Calculated properties

Sc2Ti2Cu8InGa3 in I4/mmm was studied in PBEsol, where its calculated band gap equals 0.0 eV.
P substituting for N (next to 3 Hf and 3 Mo) in HfZr2MoN4 in P3m1 (1 in 16) was studied in GAM, where its DOS within ~0.4 eV of E_F equals 0.414 states/eV per atom.
Within PBEsol, a neutral vacancy on the hafnium sublattice (17-fold site) in Ge₃Hf₅N in P6₃/mcm (36-atom simulation cell, with respect to the elemental phases) is found to have an energy of formation of 3.8 eV.
FeO₃Sr₂ in Immm was studied in r2SCAN, where its lattice parameter a equals 3.550 Å, its lattice constant b equals 3.920 Å, its length of lattice vector c equals 12.90 Å, its theoretical density equals 5.164 g/cm^3, its nearest-neighbor distance averaged over all atoms equals 2.163 Å and its minimum interatomic distance equals 1.960 Å.
Bismuth replacing germanium (site 2 of 3) in CaGeO₃ wollastonite (sublattice concentration 1/6) was studied in r2SCAN+D3(BJ)-ATM, where its net spin magnetisation per cell equals 1 Bohr magnetons and its max. atomic spin moment m_s equals 0.425 Bohr magnetons.
Within PBEsol, the (001) surface of IrPt8 in I4/mmm (7.8 Å film) is found to have a surface energy of 2.3 J m-2.
ordered In₀.₃₇₅Ga₀.₃₇₅Al₀.₂₅As in Cm was studied in HSE06, where its calculated width of the largest electronic gap close to E_F equals 0.771 eV and its calculated occupied-unoccupied gap equals 0.771 eV.
Within HLE16, ordered Cs₀.₅Rb₀.₅ZnP in P-3m1 is found to have a direction-averaged optical dielectric constant of 5.789 and a long-wavelength refractive index n_∞ averaged over polarisation directions of 2.406.
Within HSE06, zinc replacing platinum in fluorite-type Al₂Pt in Fm-3m (6.25% Zn doping) is found to have a DOS within ~0.4 eV of E_F of 0.311 states/eV per atom.
Within r2SCAN, AgCu₅Ni(11-20) surface in R3m (film thickness 6.5 Å) is found to have a nearest-neighbor distance averaged over all atoms of 2.447 Å, a slab thickness d between the centres of the outermost atoms of 5.886 Å and a minimum interatomic distance of 2.325 Å.
Within HSE06, CrF₈Mn₂Sr in Cmmm (remark: not the ground state) is found to have a lattice parameter a of 7.058 Å, a lattice constant b of 7.440 Å, a length of lattice vector c of 6.786 Å, a theoretical density of 3.741 g/cm^3, a nearest-neighbor distance averaged over all atoms of 2.108 Å and a minimum interatomic distance of 2.022 Å.
Within vdW-DF2, C₃Ga₂Ta₅ in R-3m (remark: doubtful: it includes the strain energy of another functional's geometry) is found to have a heat of formation of -0.4 eV/atom.
HfNbZn₂ in P4/mmm was studied in optB88-vdW, where its DOS within ~0.4 eV of E_F equals 0.659 states/eV per atom.
Within r2SCAN-L, a neutral La-on-Al antisite (next to 12 Al, 1 La and 1 Rh) in LaRhAl11 in P-1 (26-atom cell) is found to have a DOS within ~0.4 eV of E_F of 0.425 states/eV per atom.
Zr2ZnAl in I4/mmm was studied in HSE06, where its DOS within ~0.2 eV of E_F equals 0.615 states/eV per atom and its average band velocity magnitude at E_F equals 4.350 10⁵ m/s.
CoSi₂WZr(100) surface in I-4m2 (film thickness 7.5 Å) was studied in HSE06, where its calculated band gap equals 0.0 eV.